First-principles data

With r2SCAN+rVV10, we obtain for vacancy-compensated Ca-doped Pca2₁ ZrO2, Ca on 9.38% of cation sites and vacancies on 4.69% of O sites (fully relaxed, single Zr29Ca3O61 SQS) (remark: the polar phase is strongly distorted) a mean atomic charge of Ca from Bader analysis of 1.59 e, a mean atomic charge of Zr from Bader analysis of 2.68 e and a mean atomic charge of O from Bader analysis of -1.35 e.

Calculations on vacancy-compensated Ca-doped Pca2₁ HfO2, Ca on 3.12% of cation sites and vacancies on 1.56% of O sites (in-plane lattice fixed to the polar phase's (001) plane at -2% biaxial strain, most stable orientation of this phase, one Hf31CaO63 special quasirandom structure) with r2SCAN+rVV10 yield a mean atomic charge of Ca from Bader analysis of 1.58 e, a mean atomic charge of Hf from Bader analysis of 2.73 e and a mean atomic charge of O from Bader analysis of -1.37 e.

Calculations on vacancy-compensated Ca-doped Pca2₁ Hf0.5Zr0.5O2, Ca on 3.12% of cation sites and vacancies on 1.56% of O sites (in-plane lattice fixed to the polar phase's (111) plane at -2% biaxial strain, most stable orientation of this phase, one Zr16Hf15CaO63 special quasirandom structure) with r2SCAN+rVV10 yield a mean atomic charge of Ca from Bader analysis of 1.57 e, a mean atomic charge of Hf from Bader analysis of 2.72 e, a mean atomic charge of Zr from Bader analysis of 2.68 e and a mean atomic charge of O from Bader analysis of -1.35 e.